HSE06 on r²SCAN geometries run on amorphous InGaZnO4 of low density (5.53 g/cm³), Ga atom (bonded to 4 O; 3.98 Å from the defect) at an O vacancy holding two H (charge +2; as one H on metal and a hydroxyl; the missing O was bonded to 1 In and 2 Ga; nearest metals Ga at 1.7 Å, In at 2.2 Å, Ga at 2.5 Å, Zn at 3.0 Å and Ga at 3.5 Å) (remark: such values missed their lab check; a learned potential made the glass) finished: ⁷¹Ga NMR quadrupolar coupling parameter C_Q = -25.0 MHz
r²SCAN run on B-substituted AlN in the layered hexagonal phase, kept flat, with B at 8.33% cation-site occupancy, clamped to the wurtzite phase's (0001) plane at -3% biaxial strain, one quasi-random Al44B4N48 cell (remark: not checked against measurements) finished: a lattice parameter = 2.973 Å, cell length c = 5.061 Å
r²SCAN run on amorphous 1:2:1 indium-gallium-zinc oxide, O atom (bonded to 2 In and 1 Zn; 3.05 Å from the defect) at an O vacancy (charge +2; the missing O was bonded to 1 Ga and 3 Zn; nearest metals Zn at 2.2 Å, Zn at 2.4 Å, Ga at 2.7 Å, Zn at 2.9 Å and In at 3.5 Å) (remark: not checked against measurements; a learned potential made the glass; without the cell's charged background, about 0.2 eV higher per unit of positive charge; with the core hole its sign may differ) finished: initial-state O 1s core-level binding energy shift relative to the O average in the defect-free film = 0.38 eV, initial-state O 1s core-level shift (CLS) from the same atom's binding energy in the pristine structure = 0.42 eV
rev-vdW-DF2 run on Hf in place of one Si atom 4.4 Å below the Si-terminated tetragonal WSi2(112) surface finished: z(Hf) − z(top atoms of clean surface) = -3.97 Å, Hf displacement from the ideal lattice site = 0.44 Å, distance between Hf and the closest W atom = 2.60 Å, distance between Hf and the closest Si atom = 2.67 Å, Bader charge on Hf = 1.21 e, largest atomic displacement in the host lattice = 0.47 Å